Crystal & Space group & Functional & Remark & Ratio of bulk modulus to shear modulus & Longitudinal speed of sound [km/s] & Shear wave velocity [km/s] & Average acoustic velocity [km/s] & Debye temperature θD [K] & Minimum lattice contribution to the thermal conductivity [W m-1 K-1] \\
\hline
Ti2FeNi9 & #123 & r2SCAN & metallic, and in good metals electrons carry most of the heat & 1.99 & 6.51 & 3.57 & 3.98 & 530 & 1.5 \\
YAsP4 & #11 & r2SCAN & - & 1.57 & 5.84 & 3.43 & 3.80 & 410 & 0.93 \\
ZnMnP2O7 & #14 & r²SCAN+U & - & 2.38 & 7.02 & 3.65 & 4.08 & 540 & 1.6 \\
CrB3 & #166 & r2SCAN & - & 0.97 & 10.4 & 6.88 & 7.53 & 1113 & 3.3 \\
Cd2V2O7 & P-1 & r2SCAN & - & 2.92 & 5.61 & 2.72 & 3.05 & 389 & 1.1 \\
PtCu4Zn5 & #123 & r2SCAN & metallic, and in good metals electrons carry most of the heat & 3.43 & 4.47 & 2.05 & 2.31 & 294 & 0.87 \\
NaFe2(HPO4)(PO4) & #2 & r²SCAN+U & - & 2.71 & 4.41 & 2.19 & 2.46 & 311 & 0.88 \\
LaRhIn2 & #63 & r2SCAN & metallic, and in good metals electrons carry most of the heat & 2.88 & 3.75 & 1.83 & 2.05 & 214 & 0.51 \\
BaCa2Zn2Ga2 & #166 & r2SCAN & metallic, and in good metals electrons carry most of the heat & 1.53 & 3.84 & 2.27 & 2.51 & 250 & 0.52 \\
Pb3(SeO3)2Cl2 & #15 & r2SCAN & - & 1.71 & 2.94 & 1.69 & 1.87 & 209 & 0.49 \\
ZrVAl6 & #123 & r2SCAN & metallic, and in good metals electrons carry most of the heat & 1.16 & 8.03 & 5.09 & 5.59 & 662 & 1.6 \\
Au8In3Sn & Cm & r2SCAN & metallic, and in good metals electrons carry most of the heat & 7.20 & 2.78 & 0.95 & 1.08 & 116 & 0.34 \\
VCo6Ga & #123 & r2SCAN & metallic, and in good metals electrons carry most of the heat & 1.73 & 5.43 & 3.10 & 3.45 & 457 & 1.3 \\
GdCuO3 & #62 & r2SCAN & - & 2.15 & 5.27 & 2.82 & 3.15 & 414 & 1.2 \\
Ti4PN3 & #194 & r2SCAN & metallic, and in good metals electrons carry most of the heat & 1.46 & 9.62 & 5.76 & 6.37 & 860 & 2.4 \\
TaNi3Pt4 & #139 & r2SCAN & metallic, and in good metals electrons carry most of the heat & 2.31 & 4.69 & 2.46 & 2.75 & 341 & 0.93 \\
Ca5Mg3 & Cmmm & r2SCAN & metallic, and in good metals electrons carry most of the heat & 1.92 & 4.83 & 2.68 & 2.98 & 274 & 0.54 \\
Ca6Cu16N & #229 & r2SCAN & metallic, and in good metals electrons carry most of the heat & 2.28 & 4.87 & 2.56 & 2.86 & 342 & 0.89 \\
Ti8Rh3Pd & P4/mmm & r2SCAN & metallic, and in good metals electrons carry most of the heat & 2.07 & 6.19 & 3.36 & 3.75 & 448 & 1.2 \\
ordered Mg0.8Zn0.2Se & #160 & r²SCAN+rVV10 & - & 2.86 & 4.63 & 2.26 & 2.54 & 257 & 0.59 \\
Ca2AlTiSi2O9F & #1 & r2SCAN & - & 1.77 & 8.20 & 4.65 & 5.17 & 688 & 1.9 \\
Y2I3 & #12 & r²SCAN+rVV10 & - & 1.66 & 2.48 & 1.43 & 1.59 & 140 & 0.26 \\
Hf6IrSb2 & P-62m & r2SCAN & metallic, and in good metals electrons carry most of the heat & 1.89 & 4.22 & 2.35 & 2.62 & 282 & 0.65 \\
Na2Cd(SO4)2·2H2O & #14 & r2SCAN & - & 2.32 & 4.60 & 2.41 & 2.69 & 363 & 1.1 \\